Simulation summary

crystal & system & theory & remark & Ge 2p core-level binding energy shift from the defect-free crystal [eV] & core-hole screening component of the germanium 2p XPS chemical shift vs. the defect-free crystal [eV] \\
\hline
Ge & point defect Rh_Ge, at the measured lattice, charge +1, atom: Ge with 1 Rh at 2.37 Å and 3 Ge at 2.48 Å, 2.4 Å from the defect & r2SCAN ΔSCF & such values missed their lab check; one k-point can split like atoms by about 0.3 eV; less sure, as charge may have moved towards the hole & 0.07 & -0.07 \\